DFT results

Rb3CrO3F3 (R3) by CHGNet 0.3.0+D3(BJ) (machine-learned potential) => elastic constant C11 32.04 GPa, elastic constant C12 31.90 GPa, elastic constant C13 21.77 GPa, elastic constant C33 39.21 GPa, elastic constant C44 9.62 GPa
ZrPtCuAl (F-43m) by EAM (force field) => elastic constant C11 114.5 GPa, elastic constant C12 119.7 GPa, elastic constant C44 42.84 GPa
Cs2Na2HgAs2 (R-3m) by PET-MAD-S 1.6 (machine-learned potential) => elastic constant C11 23.41 GPa, elastic constant C12 8.10 GPa, elastic constant C13 10.56 GPa, elastic constant C33 31.22 GPa, elastic constant C44 -3.09 GPa
ZrSi3CGe3 (R3m) by MACE-MPA-0 (machine-learned potential) => elastic constant C11 126.4 GPa, elastic constant C12 68.35 GPa, elastic constant C13 55.82 GPa, elastic constant C33 130.3 GPa, elastic constant C44 -0.81 GPa
Ag8SF6 (R-3) by SevenNet-0 (machine-learned potential) => elastic constant C11 54.23 GPa, elastic constant C12 44.10 GPa, elastic constant C13 50.60 GPa, elastic constant C33 58.28 GPa, elastic constant C44 1.68 GPa
NaAgF2 (R-3m) by PET-MAD-S 1.6+D3(BJ) (machine-learned potential) => elastic constant C11 45.41 GPa, elastic constant C12 25.92 GPa, elastic constant C13 38.37 GPa, elastic constant C33 170.2 GPa, elastic constant C44 -4.37 GPa
Ta2AuAl (I4/mmm) by EAM (force field) (remark: doubtful: it relaxed to a cell whose proportions differ from the given one's by over 8%) => elastic constant C11 150.8 GPa, elastic constant C12 218.9 GPa, elastic constant C13 100.3 GPa, elastic constant C33 179.5 GPa, elastic constant C44 30.25 GPa
Zn3MoO6 (R-3) by GGA-PBEsol (remark: doubtful: the cell is unstable against strain in DFT) => elastic constant C11 191.5 GPa, elastic constant C12 161.5 GPa, elastic constant C13 110.7 GPa, elastic constant C33 161.4 GPa, elastic constant C44 39.03 GPa
LaScCu2O2Te2 (P4mm) by MACE-MPA-0 (machine-learned potential) (remark: doubtful: the cell is unstable against strain in DFT) => elastic constant C11 126.2 GPa, elastic constant C12 34.64 GPa, elastic constant C13 41.34 GPa, elastic constant C33 79.61 GPa, elastic constant C44 -48.31 GPa
ordered Ge0.5Sn0.5VC (P3m1) by GGA-PBEsol => elastic constant C11 153.3 GPa, elastic constant C12 101.5 GPa, elastic constant C13 102.0 GPa, elastic constant C33 214.5 GPa, elastic constant C44 -12.65 GPa
InAg2Sb (R-3m) by PET-OMat-S (machine-learned potential) (remark: doubtful: it relaxed to a cell whose proportions differ from the given one's by over 8%) => elastic constant C11 70.46 GPa, elastic constant C12 56.73 GPa, elastic constant C13 52.14 GPa, elastic constant C33 69.09 GPa, elastic constant C44 -0.88 GPa
NbCu4 (I4/m) by PET-OMat-S (machine-learned potential) => elastic constant C11 189.3 GPa, elastic constant C12 129.1 GPa, elastic constant C13 121.4 GPa, elastic constant C33 194.3 GPa, elastic constant C44 34.73 GPa
TiRuRhGe (F-43m) by HSE (remark: doubtful: the cell is unstable against strain in DFT) => elastic constant C11 -66.01 GPa, elastic constant C12 393.6 GPa, elastic constant C44 91.95 GPa
BaAg2Br8 (I422) by SevenNet-l3i5 (machine-learned potential) => elastic constant C11 12.98 GPa, elastic constant C12 5.81 GPa, elastic constant C13 4.94 GPa, elastic constant C33 11.13 GPa, elastic constant C44 -1.02 GPa
Li2Au2TiS4 (I-42m) by PET-OMAD-S+D3(BJ) (machine-learned potential) => elastic constant C11 119.7 GPa, elastic constant C12 47.16 GPa, elastic constant C13 24.31 GPa, elastic constant C33 33.04 GPa, elastic constant C44 -60.56 GPa, highest zone-centre vibration of the computed cell 476.0 cm⁻¹
BaCdO2 (R-3m) by SevenNet-l3i5 (machine-learned potential) => elastic constant C11 110.3 GPa, elastic constant C12 86.82 GPa, elastic constant C13 58.89 GPa, elastic constant C33 135.0 GPa, elastic constant C44 28.24 GPa
Au2InZn3 (P-4m2) by GGA-PBEsol => elastic constant C11 114.6 GPa, elastic constant C12 75.67 GPa, elastic constant C13 85.23 GPa, elastic constant C33 102.5 GPa, elastic constant C44 -1.50 GPa, Drude plasma energy (mean over directions) 7.983 eV
LaLuNb2O8 (I-4) by SevenNet-0+D3(BJ) (machine-learned potential) (remark: doubtful: the cell is unstable against strain in DFT) => elastic constant C11 211.1 GPa, elastic constant C12 114.8 GPa, elastic constant C13 74.28 GPa, elastic constant C33 175.4 GPa, elastic constant C44 33.98 GPa
SiPtO4 (I41md) by SevenNet-l3i5 (machine-learned potential) (remark: doubtful: the cell is unstable against strain in DFT) => elastic constant C11 430.7 GPa, elastic constant C12 37.67 GPa, elastic constant C13 163.2 GPa, elastic constant C33 586.5 GPa, elastic constant C44 126.3 GPa
ZrNbMo2Ge2 (P4mm) by PET-OMAD-S (machine-learned potential) (remark: doubtful: the cell is unstable against strain in DFT) => elastic constant C11 199.7 GPa, elastic constant C12 218.1 GPa, elastic constant C13 95.80 GPa, elastic constant C33 347.1 GPa, elastic constant C44 49.53 GPa
LaSb2O4Br (P4/mmm) by MACE-MPA-0 (machine-learned potential) => elastic constant C11 153.4 GPa, elastic constant C12 85.21 GPa, elastic constant C13 39.09 GPa, elastic constant C33 102.8 GPa, elastic constant C44 -30.36 GPa
MnTl12 (Im-3) by SevenNet-l3i5 (machine-learned potential) => elastic constant C11 17.53 GPa, elastic constant C12 16.96 GPa, elastic constant C44 -0.24 GPa
EuIn2O4I (P4/mmm) by MACE-MPA-0 (machine-learned potential) (remark: doubtful: the cell is unstable against strain in DFT) => elastic constant C11 156.7 GPa, elastic constant C12 58.58 GPa, elastic constant C13 24.12 GPa, elastic constant C33 86.50 GPa, elastic constant C44 -27.03 GPa
CuFe2IO6 (R3) by HISS (remark: doubtful: the cell is unstable against strain in DFT) => elastic constant C11 145.6 GPa, elastic constant C12 144.4 GPa, elastic constant C13 38.07 GPa, elastic constant C33 121.6 GPa, elastic constant C44 -22.00 GPa